Calculated properties

rhombohedral BaTiO3, Zr_Ba, with the pure elements as reservoirs by HSE06 (remark: not converged with the cell's size; a hybrid suits this metal reservoir poorly; not checked against measurements) → energy of formation for net charge +1 with the electron chemical potential at the VBM -1.87 eV
rhombohedral LaAlO3 (R-3c), Ta_i, in the growth that favours it most, with chemical potentials relative to the elements of 0 eV for Ta by r2SCAN with HSE06 band edges (remark: a lower state may be missing; the guest may have taken a host atom's site; an unsure finite-size correction; not checked against measurements) → energy of formation for net charge +5 with the electron chemical potential at the VBM -7.98 eV, energy of formation for net charge +4 with the electron chemical potential at the VBM -4.71 eV, formation energy (EF = Eg/2) 5.32 eV
zircon (ZrSiO4), Mo_i, in the growth that favours it most, with chemical potentials relative to the elements of 0 eV for Mo by r2SCAN with HSE06 band edges (remark: a lower state may be missing; not checked against measurements) → energy of formation for net charge +2 with the electron chemical potential at the VBM -1.75 eV, energy of formation for net charge +1 with the electron chemical potential at the VBM 2.21 eV, energy of formation for net charge 0 with the electron chemical potential at the VBM 7.02 eV, energy of formation for net charge -1 with the electron chemical potential at the VBM 12.72 eV, energy of formation for net charge -2 with the electron chemical potential at the VBM 17.90 eV, formation energy (EF = Eg/2) 4.69 eV
cubic La2O3 (Ia-3), In_La, on the 8a site with 6 O neighbours at a mean 2.45 Å, in the growth that favours it most, with chemical potentials relative to the elements of -3.15 eV for In and -7.53 eV for La by r2SCAN with HSE06 band edges + a polaron self-interaction correction (remark: not checked against measurements) → energy of formation for net charge +1 with the electron chemical potential at the VBM 0.30 eV